Computed values

wurtzite-derived Mg2PN3, Co at the Mg position, 1/12 substitution
functional: DFT (r2SCAN)
net spin moment of the cell: 3 μB
largest spin moment on one atom: 2.452 μB

Ba5As2P (space group Ama2)
functional: PET-MAD-S 1.6 (machine-learned potential)
remark: doubtful: the cell and its end members may not have kept one structure
energy of mixing from Ba5As3 and Ba5P3 in the P63/mcm structure: 2.081 meV/atom

Pd2Si (space group P-62m)
functional: DFT (r2SCAN)
energy of formation: -0.7 eV per atom
experimental value: formation enthalpy -240 kJ/mol (298 K)

CsHgInCl6 (space group P312)
functional: HISS
calculated smallest direct gap: 4.805 eV

CuIn5S4Se4 (space group P-42m), neutral Se vacancy, 28-atom simulation cell, with respect to the elemental phases
functional: MACE-MPA-0 (machine-learned potential)
defect formation energy: 1.9 eV

NdOI (space group P4/nmm)
functional: rev-vdW-DF2
net moment: 1.0 μB per atom

(0001) AuAl surface (space group P6_3/mcm), 7.1 Å thick
functional: DFT (r2SCAN)
mean distance to the nearest neighbour: 2.545 Å
distance between the film's outermost nuclei: 4.784 Å
shortest distance between two atoms: 2.536 Å

CuSn2GaO4 (space group C2/m)
functional: HISS
calculated smallest direct gap: 2.825 eV
hole mass (harmonic mean over directions): 0.927 m_e

Mn4Ru4Rh4Si3Ge (space group P-43m)
functional: PET-OMat-S (machine-learned potential)
shear modulus (Hill average): 95.08 GPa
Young's modulus (Hill average): 248.5 GPa
highest zone-centre vibration of the computed cell: 336.7 cm⁻¹
energy of mixing from MnRuRhGe and MnRuRhSi in the F-43m structure: 0.891 meV/atom
Poisson's ratio (Hill average): 0.307
longitudinal speed of sound in a polycrystal: 6.054 km/s

(001) Ca2AgN surface (space group Cmcm), 14.6 Å thick
functional: DFT (r2SCAN)
surface energy: 0.6 J/m²

(10-10) dihafnium nitride surface (space group P-3m1), 16.7 Å thick
functional: SevenNet-0 (machine-learned potential)
surface energy: 2.0 J/m²

(100) TiPdAu surface (space group I4mm), 8.3 Å thick
functional: DFT (r2SCAN)
surface energy: 2.2 J/m²